Simulation summary

Task: estimate the r2SCAN+rVV10 result for a wurtzite Al0.67Sc0.33N(0001) film sandwiched between Ti-terminated TiN(111) electrodes under short-circuit conditions (8 cation planes thick, ordered alloy with zigzag chains of the rarer cation, rock-salt TiN strained to fit the film, single domain, with Si in place of all the outermost cations at its top interface, polarized away from the top interface) (remark: not checked against measurements).
Answer: average out-of-plane polar cation–anion displacement in the bulk 0.50 Å

Task: estimate the r2SCAN+rVV10 result for (001)-oriented polar orthorhombic Hf0.5Zr0.5O2 (space group Pca2_1) between short-circuited nitrogen-terminated TiN(111) electrodes (4 cation planes thick, ordered alloy, rock-salt TiN strained to fit the film, abrupt single-domain model, polarization counted from cubic fluorite, polarity named as it started) (remark: not checked against measurements).
Answer: average out-of-plane polar cation–anion displacement in the bulk 0.29 Å

Task: estimate the r2SCAN+rVV10 result for a shorted capacitor of wurtzite AlN (0001) between Pt(111) electrodes (8 cation planes thick, fcc Pt strained to fit the film, abrupt single-domain model, with 1 N removed and 1 O added for each outermost cation at its top interface, polarized toward the top interface) (remark: not checked against measurements).
Answer: average out-of-plane polar cation–anion displacement in the bulk 0.59 Å

Task: estimate the r2SCAN+rVV10 result for a wurtzite-structured ZnO(0001) thin film with nitrogen-terminated WN(0001) top and bottom electrodes shorted together (monodomain ferroelectric 8 cation layers thick, NiAs-type WN constrained to its in-plane lattice, abrupt interfaces) (remark: not checked against measurements).
Answer: average out-of-plane polar cation–anion displacement in the bulk 0.63 Å

Q: What does r2SCAN+rVV10 give for a shorted capacitor of tetragonal (P4mm) KNbO3 (001) between Ag(001) electrodes (17 cation planes thick, ending in NbO2, fcc Ag strained to fit the film, started as one domain, polarity named as it started) (remark: not checked against measurements)?
A: The average out-of-plane polar cation–anion displacement in the bulk is 0.14 Å.